First-principles data

Crystal, Space group, Functional, ΔH_f [eV/atom]
Co2NiAg, "I4/mmm, #139", PBEsol, 0.3